Crystal  System  Functional  Remark  Result
Pca2_1 HfO$_2$ (101) slab in vacuum (8 cation layers)  c-axis polarization, NH-for-O substitution on both sides of the slab (3 per side, cell area 36 Å²)  r2SCAN+rVV10  not checked against measurements; it may have no barrier to the lower form; only metastable  mean distance from NH to its 3 neighboring cations at the surface with positive polarization charge 2.21 Å; mean Bader charge of μ_3-NH on the face at the positive end of the polarization -1.19 e; mean distance from NH$_2$ to its 2 neighboring cations at the surface with positive polarization charge 2.32 Å; mean Bader charge of μ_2-NH$_2$ on the face at the positive end of the polarization -0.66 e; average bond length of 2-fold coordinated O at the positive polar surface 1.99 Å; average Bader charge of 2-fold coordinated O on the positive polar surface -1.26 e
Pca2_1 ZrO$_2$ (011) slab in vacuum (8 cation layers)  c-axis polarization, NH-for-O substitution on both sides of the slab (3 per side, cell area 38 Å²)  r2SCAN+rVV10  not checked against measurements; it may have no barrier to the lower form; only metastable  mean metal–NH distance for NH bonded to 3 metal atoms at the negative polar face 2.28 Å; ⟨q$_{Bader}$⟩ for NH coordinated by 3 cations on the negative polar face -1.20 e; mean metal–NH$_2$ distance for NH$_2$ bonded to 2 metal atoms at the negative polar face 2.35 Å; ⟨q$_{Bader}$⟩ for NH$_2$ coordinated by 2 cations on the negative polar face -0.66 e; average bond length d$_{avg}$ of O coordinated to 3 metal atoms at the surface with negative polarization charge 2.17 Å; mean atoms-in-molecules (AIM) charge per O atom bonded to 3 cations at the negative (P−) polar face -1.33 e